PBEsol ΔSCF on r2SCAN+rVV10 geometries predicts that a surface Co atom (bonded to 6 Si, and to Cl and W of the adsorbate; 0.5 Å below the adsorbate-free surface's top heavy atom) beside reacted WOCl4 (split into Cl2OW (on Co and Si), Cl (on Si) and Cl (on Co and Si)) on clean Si-Co-Si trilayer-terminated CoSi$_{2}$(111) (coverage 0.91 × 10¹⁴ cm⁻²) (remark: its lab check passed, but had no case like this; other products may be lower) has a core-level Co 2p3/2 binding-energy shift (relative to the substrate's own line) of -0.29 eV.
PBEsol ΔSCF on r2SCAN+rVV10 geometries predicts that a surface Co atom (bonded to H and 9 Co; level with the adsorbate-free surface's top heavy atom; one of 3 alike) beside reacted AlHMe2 (split into CH3Al (on Co), H (on Co) and CH3 (on Co)) on bare Co(0001) (coverage 1.19 per nm²) (remark: its lab check passed, but had no case like this; other products may be lower; about the mean of a spin-split line) has a core-level Co 2p3/2 binding-energy shift (relative to the substrate's own line) of -0.15 eV.
RPBE ΔSCF on r2SCAN+rVV10 geometries predicts that a Co atom (in C11H10Co2O5; bonded to 5 C and Co) of the adsorbed product of the step CCTBA → CO* + C11H10Co2O5* (CCTBA dissociates at its Co-C bond) on bare (100) face of TiN (coverage 0.86 × 10¹⁴ cm⁻²) (remark: not checked against measurements; the product may have lower forms; a charge-transfer final state, so the main line may lie higher; less sure for a transition metal in a compound) has a core-level Co 2p3/2 binding-energy shift (relative to Co bonded to 5 C and Co in gaseous CCTBA, after adding the adsorbate-free surface's work function) of -3.96 eV.